With DFT-r2SCAN, we obtain for ZrSe3 (P21/m) a large-polaron binding energy for holes of 12 meV and a binding energy Eb of the Frohlich electron polaron of 15 meV.
With DFT-r2SCAN, we obtain for ordered W0.75Mo0.25S2 (P-6m2, No. 187) a large-polaron binding energy for holes of 0.2 meV and a binding energy Eb of the Frohlich electron polaron of 0.3 meV.
With DFT-r2SCAN, we obtain for HoO2H2Cl (P21/m, No. 11) a large-polaron binding energy for holes of 214 meV and a binding energy Eb of the Frohlich electron polaron of 163 meV.
Calculations on Zr3O3N2 (Cmcm, No. 63) with DFT-r2SCAN yield a large-polaron binding energy for holes of 159 meV and a binding energy Eb of the Frohlich electron polaron of 166 meV.